Computed values

formula; space group; functional; plasma frequency [eV]; rms Fermi velocity [×10⁵ m/s]; resistivity times mean free path [×10⁻¹⁶ Ω m²]; lowest plasma frequency [eV]; highest plasma frequency [eV]; resistivity times mean free path along best axis [×10⁻¹⁶ Ω m²]
monoclinic Ti2Nb2Mo3; C2/m; r²SCAN; 4.69; 3.80; 9.64; 4.22; 5.15; 8.38